Calculations on Al3As2P [P3m1] with DFT-PBEsol yield a bulk modulus of 77 GPa.
Calculations on Ga3As2Sb [P3m1] with DFT-r2SCAN yield a bulk modulus of 65 GPa.
Experiment gives CeO2 (Fm-3m) a bulk modulus of 230 GPa (fluorite). With SevenNet-l3i5 (machine-learned potential), we obtain for ceria (CeO2) [Fm-3m] a bulk modulus of 172 GPa.
With CHGNet 0.3.0 (machine-learned potential), we obtain for Be2MgN2 [P-3m1] a bulk modulus of 178 GPa.
With DFT-PBEsol, we obtain for RhCoAl2 [C2/m] (remark: not the ground state) a bulk modulus of 169 GPa.
Calculations on AlC2Hf3 MAX phase with DFT-PBEsol yield a bulk modulus of 164 GPa.
With MACE-MPA-0 (machine-learned potential), we obtain for GeSi9 [I-4m2] a bulk modulus of 84 GPa.
With PW91, we obtain for MoS8Sn3 [R-3m] a bulk modulus of 34 GPa.
With PET-OMat-S (machine-learned potential), we obtain for N3Sc2Y [C2/m] a bulk modulus of 177 GPa.
Measurements on GaAs (F-43m) find a bulk modulus of 76 GPa (polycrystal, 298 K). With DFT-PBEsol, we obtain for wurtzite GaAs [P63mc] a bulk modulus of 66 GPa.
Calculations on CSi4Sn [Cm] with MACE-MPA-0 (machine-learned potential) yield a bulk modulus of 71 GPa.
With SevenNet-l3i5 (machine-learned potential), we obtain for Cs3P [Fm-3m] (under an applied pressure of 2 GPa) a bulk modulus of 24 GPa.
With GFN1-xTB (tight binding), we obtain for AsGa3P2 [P3m1] a bulk modulus of 65 GPa.
With SevenNet-l3i5 (machine-learned potential), we obtain for BiCs3 [Fm-3m] a bulk modulus of 20 GPa.
Calculations on InLiLu4S8 [F-43m] with PET-OMat-S (machine-learned potential) yield a bulk modulus of 56 GPa.
With DFT-PBEsol, we obtain for MnGa2O4 [Fd-3m] a bulk modulus of 180 GPa.